With r²SCAN, we obtain for H on O's site in alpha-NbO2 [I41/a] (on the 16f site with 3 Nb neighbours at a mean 2.04 Å) a nearest-neighbor H-Nb distance (charge state +1) of 1.91 Å and a distance of the H atom from the lattice site, charge +1 of 0.15 Å.